Task: estimate the PBEsol ΔSCF on r2SCAN+rVV10 geometries result for a surface O atom (bonded to 2 Hf, and to Si of the adsorbate; 1.3 Å below the adsorbate-free surface's top heavy atom) beside intact adsorbed SiMeCl3 on amorphous HfO$_2$ with 6.7 OH groups/nm² (coverage 0.84 per nm²) (remark: its lab check passed, but had no case like this; one small patch, and a learned potential made the glass; at best metastable, as a reacted form is lower; a bond of the surface opens).
Answer: binding energy E$_b$ of the oxygen 1s level with respect to the vacuum level of the surface without adsorbates (calibrated to one measured line) 535.91 eV and oxygen 1s core-electron binding energy shift (ΔCEBE) from the same level in the substrate 1.40 eV

Task: estimate the r2SCAN ΔSCF on r2SCAN+rVV10 geometries result for an O atom (in C4H13MoN2O; bonded to H and Mo; accepting 2 H bonds from O) of the adsorbed product of the step O-Mo(NMe2)3* + H2O → O-Mo(NMe2)2(OH)* + HNMe2 (earlier: Mo(NMe2)4 binds at O-H and loses NMe2 as HNMe2) on SiO$_2$(101) (α-cristobalite, single SiOH: 4.9 nm⁻²) (coverage 0.61 per nm²) (remark: its lab check passed, but had no case like this; not fully relaxed in its magnetic state; the product may have lower forms).
Answer: binding energy E$_b$ of the oxygen 1s level with respect to the vacuum level of the surface without adsorbates (calibrated to one measured line) 537.54 eV, oxygen 1s core-electron binding energy shift (ΔCEBE) from the same level in the substrate -0.43 eV, initial-state contribution to the substrate-referenced oxygen 1s binding-energy shift -0.02 eV and final-state (screening) contribution to the O 1s binding energy shift from the substrate line -0.41 eV